Computed values

Calculations on Mo₂GaC MAX phase in P6₃/mmc with DFT-r2SCAN yield a bulk modulus of 204 GPa.
With DFT-r2SCAN, we obtain for ZrNbNi2Ge4 in P4mm a bulk modulus of 147 GPa.
With DFT-r2SCAN, we obtain for ZrMoAl in Imma a bulk modulus of 154 GPa.
With DFT-r2SCAN, we obtain for YPt₂Al₅ in Immm a bulk modulus of 119 GPa.
Calculations on C₁₀H₁₂F₆FeN₄O₆S₂ in P1̄ with r²SCAN+rVV10 yield a bulk modulus of 13 GPa.
With DFT-r2SCAN, we obtain for Ba3CaSn2O6 in P-3m1 a bulk modulus of 67 GPa.
Calculations on CrTi₃(PO₄)₆ in R3 with DFT-r2SCAN yield a bulk modulus of 55 GPa.
Calculations on Sc₈C₃OS₃ in R3̄m with DFT-r2SCAN yield a bulk modulus of 126 GPa.
Calculations on Ca₂NiPtZn in Imm2 with DFT-r2SCAN yield a bulk modulus of 77 GPa.
With r²SCAN+U, we obtain for V₂O₃F₃ in P1 a bulk modulus of 29 GPa.
With DFT-r2SCAN, we obtain for La₂MgAlN in P4/mmm a bulk modulus of 71 GPa.
With DFT-r2SCAN, we obtain for ScCu₂Zn in P6₃/mmc a bulk modulus of 110 GPa.
Calculations on Sr₂IrSi₂ in C2/m with DFT-r2SCAN yield a bulk modulus of 55 GPa.
Calculations on Sr₂CuHfS₅ in Cmc2₁ with DFT-r2SCAN yield a bulk modulus of 54 GPa.
Calculations on Na₂MoO₃(SeO₃) in P2₁3 with DFT-r2SCAN yield a bulk modulus of 47 GPa.
Calculations on Pt₃Bi₂Se₂ in I2₁3 with DFT-r2SCAN yield a bulk modulus of 78 GPa.
With DFT-r2SCAN, we obtain for LaSc₄Al₅ in P4/mmm a bulk modulus of 73 GPa.
Calculations on BaLaZn₄ in P6/mmm with DFT-r2SCAN yield a bulk modulus of 40 GPa.
Calculations on Ca2Au4Zn3Al in P-4m2 with DFT-r2SCAN yield a bulk modulus of 78 GPa.
With DFT-r2SCAN, we obtain for Cd(SO2)2(AsF6)2 in Fdd2 a bulk modulus of 16 GPa.
With r²SCAN+rVV10, we obtain for Ba₂Sr₃As₄ in P2₁/c a bulk modulus of 41 GPa.
With DFT-r2SCAN, we obtain for Zr₄Ag₃ in I4/mmm a bulk modulus of 112 GPa.
With DFT-r2SCAN, we obtain for Y₂FeNi₂ in Immm a bulk modulus of 90 GPa.
With r²SCAN+rVV10, we obtain for Eu₃GaP₃ in Cmce a bulk modulus of 58 GPa.
Calculations on AcRhTeO₆ in P312 with DFT-r2SCAN yield a bulk modulus of 143 GPa.
Calculations on Sc₆Au₅In in Immm with DFT-r2SCAN yield a bulk modulus of 108 GPa.
Calculations on Fe₂Bi₃ in R3̄c with DFT-r2SCAN yield a bulk modulus of 56 GPa.
With DFT-r2SCAN, we obtain for CaMnIrSi₂ in I4̄m2 a bulk modulus of 124 GPa.
Calculations on Eu₅SiO₄Cl₆ in C2/c with DFT-r2SCAN yield a bulk modulus of 44 GPa.
With DFT-r2SCAN, we obtain for Ti₂Pt₂Zn in P4/mbm a bulk modulus of 172 GPa.
With DFT-r2SCAN, we obtain for CsRbBeF4 in P21/m a bulk modulus of 22 GPa.
With DFT-r2SCAN, we obtain for BaLaRh4 in F-43m a bulk modulus of 126 GPa.